Calculated properties

When kravtsovite (Ag2PdS) is calculated with DFT (PBEsol), the ΔH_f is -0.15 eV per atom.
We ran hybrid DFT (HSE06) on TiPmO3Cl [C2/m] and found that its ΔH_f is -3.23 eV per atom.
We ran r2SCAN+U+rVV10 on Li3As [P63/mmc] and found that its ΔH_f is -0.81 eV per atom. Experimentally, it has a formation enthalpy of -340 kJ/mol.
We ran r2SCAN+D4 on Y2SeCl2 [R-3m] and found that its ΔH_f is -2.23 eV per atom.
We ran r2SCAN+rVV10 on CuGaCl4 [P-42c] and found that its ΔH_f is -1.16 eV per atom.
We ran DFT (r2SCAN) on RuCo2 [Fd-3m] and found that its ΔH_f is 0.12 eV per atom.
We ran DFT (r2SCAN) on Zn2MnBa2Sb2O2 [I4/mmm] and found that its ΔH_f is -1.44 eV per atom.
We ran DFT (r2SCAN) on GaMn2B2 [Cmmm] and found that its ΔH_f is -0.29 eV per atom.
When Ir3Fe5 [P4/mmm] is calculated with DFT (r2SCAN), the ΔH_f is -0.17 eV per atom.
We ran DFT (r2SCAN) on Fe4Mn8Y [Cm] and found that its ΔH_f is 0.03 eV per atom.
When TlPd6Mn [I4mm] is calculated with DFT (r2SCAN), the ΔH_f is -0.29 eV per atom.
When Sc4PtTe [Pnma] is calculated with DFT (r2SCAN), the ΔH_f is -0.98 eV per atom.